1. ScInAl2O6 [P-3m1]: HSE06 hybrid DFT calculated band gap 4.63 eV
2. CsAuCuI3 [Ama2]: SCAN calculated band gap 1.23 eV
3. CdHgSe2 [P-4m2], on the lattice of CdHgS2: DFT (PBEsol) calculated band gap 0.00 eV
4. HfO2 [P4_2/nmc], at 2 GPa: PBE0@PBE calculated band gap 7.22 eV [observed: HfO2 (amorphous) at ambient pressure: band gap = 5.7 eV (electron energy loss spectroscopy)]